Calculated properties

| Compound | Symmetry | Functional | Remark | Energy of mixing from Ca2WO5 and Sr2WO5 in the C2 structure [meV/atom] |
|---|---|---|---|---|
| SrCaWO5 | P1 | HSE06 | doubtful: it includes the strain energy of another functional's geometry | 9.957 |